Computed values

wurtzite GaN with Ca on 8.33% of the cation sites and Ti on 8.33% of the cation sites, (0001) film at -2% biaxial strain, one quasi-random Ga40Ca4Ti4N48 cell, lowest unconstrained path found for polarization reversal in 48 formula units
functional: r2SCAN+rVV10
remark: not checked against measurements
ferroelectric switching barrier: 102.3 meV per formula unit

polar Pca2₁ Hf0.5Zr0.5O2 containing Cr on 12.5% of cation sites together with compensating O-site vacancies on 3.12% of O sites, zero stress, single Hf14Zr14Cr4O62 SQS, homogeneous polarization switching via Pbcm, O ions crossing the cation planes
functional: r2SCAN+rVV10
remark: not checked against measurements
ferroelectric switching barrier: 179.8 meV per formula unit
ΔE between final and initial polarization states, E_final − E_initial, with dopants kept on their original sites: 21.5 meV per formula unit
Ps along c (ΔP/2): 77.8 μC/cm²

polar orthorhombic (Pca21) HfO2 with Sc on 6.25% of the cation sites and compensating vacancies on 1.56% of the O sites, (111) film at 0% biaxial strain, one quasi-random Hf30Sc2O63 cell, uniform polarization reversal with the polar and spacer layers swapping roles
functional: r2SCAN
remark: not checked against measurements
ferroelectric switching barrier: 69.5 meV per formula unit
ΔE between final and initial polarization states, E_final − E_initial, with dopants kept on their original sites: 11.8 meV per formula unit
Ps along c (ΔP/2): 48.8 μC/cm²

ZrO2 in space group Pca2₁ (No. 29), (011)-oriented film under 0% epitaxial (biaxial) strain, coherent switching in which polar and spacer layers interchange
functional: r2SCAN
remark: not checked against measurements
ferroelectric switching barrier: 41.7 meV per formula unit
Ps along c (ΔP/2): 51.7 μC/cm²

(Zn, Sn)-codoped w-AlN with Zn on 12.5% and Sn on 12.5% of cation sites, stress-free, single Al36Zn6Sn6N48 special quasirandom structure, collective polarization reversal through the hexagonal-BN-like intermediate
functional: r2SCAN
remark: not checked against measurements
ferroelectric switching barrier: 281.4 meV per formula unit
ΔE between final and initial polarization states, E_final − E_initial, with dopants kept on their original sites: -6.6 meV per formula unit
Ps along c (ΔP/2): 129.9 μC/cm²

polar orthorhombic (Pca21) ZrO2 with Ti on 12.5% of the cation sites, uniform switching through the tetragonal structure, (111) film, ε_biax = +2%, one quasirandom Zr28Ti4O64 cell
functional: HSE06 on r2SCAN+rVV10 geometries
remark: not checked against measurements; the polar phase is strongly distorted
ferroelectric switching barrier: 34.6 meV per formula unit

polar Pca2₁ Hf0.5Zr0.5O2 containing Sr on 6.25% of cation sites together with compensating O-site vacancies on 3.12% of O sites, (111)-oriented film at -2% biaxial strain, single Hf15Zr15Sr2O62 special quasirandom structure, lowest unconstrained polarization-switching path found for 32 formula units
functional: LDA
remark: not checked against measurements; the path passes a structure below both polar states
ferroelectric switching barrier: 20.4 meV per formula unit

Pca21-phase HfO2 doped with 6.25% Y and 6.25% Gd (cation-site basis) and containing 3.12% compensating O vacancies (O-site basis), zero stress, single Hf28Y2Gd2O62 SQS, homogeneous polarization switching via Pbcm, O ions crossing the cation planes
functional: r2SCAN
remark: not checked against measurements
ferroelectric switching barrier: 190.1 meV per formula unit
ΔE between final and initial polarization states, E_final − E_initial, with dopants kept on their original sites: 23.9 meV per formula unit
Ps along c (ΔP/2): 70.1 μC/cm²